Computed values

| Compound | Space group | Case | Method | Remark | Result |
|---|---|---|---|---|---|
| trigonal ZrTa2C3 (10-10) | No. 164 | t_film = 11.0 Å | PBE | doubtful: it includes the strain energy of another functional's geometry | E_surf 3.68 J m⁻² |
| rhombohedral CdMnSSe | No. 160 | - | SevenNet-l3i5 (machine-learned potential) | not the ground state | VRH shear modulus G 27.48 GPa; VRH-averaged elastic modulus E 72.39 GPa; elastic stiffness c11 102.4 GPa; elastic stiffness c12 46.09 GPa; elastic stiffness c13 47.17 GPa; elastic stiffness c33 108.5 GPa |
| orthorhombic TiNbGe4 (110) | No. 22 | t_film = 8.6 Å | r2SCAN | doubtful: it includes the strain energy of another functional's geometry | E_surf 1.84 J m⁻² |
| CrB-type ZrNi (001) | - | t_film = 8.0 Å | r2SCAN | - | average DOS within approximately ±0.2 eV of the Fermi level 0.821 states/eV per atom |
| WN | P63mc | (10-10) surface, 7.6 Å film | PBE | - | E_surf 1.31 J m⁻² |
| titanium(IV) oxide | - | slab cut parallel to the (001) plane, ~9 Å thick, outermost O replaced by S | LDA | - | E_vac − E_VBM 6.34 eV |
| tetragonal HfZr2N3 | No. 139 | - | PBE | - | lattice parameter along the a axis 3.237 Å; c-axis lattice parameter 13.74 Å; mass density 9.298 g/cm^3; average nearest-neighbor distance ⟨d_NN⟩ 2.259 Å; minimum atomic pair distance r_min 2.228 Å |
| monoclinic Nb2TiMoS8 | No. 6 | - | PBEsol | - | volume per atom 18.0 Å3/atom |
| orthorhombic InAl4As4Sb (010) | No. 44 | t_film = 6.2 Å | PBE | - | work function φ 4.87 eV |
| rhombohedral Ti4C3N | No. 166 | chlorine substitutional on nitrogen, 1 out of 4 | SevenNet-l3i5 (machine-learned potential) | - | substitution energy E_sub 2.26 eV |
| HfNbCN | P3m1 | - | r2SCAN | - | ΔH_f -1.26 eV per atom |
| ZrTiO4 | C2 | (100) surface, 4.9 Å film | SevenNet-l3i5+D3(BJ) (machine-learned potential) | - | E_surf 0.88 J m⁻² |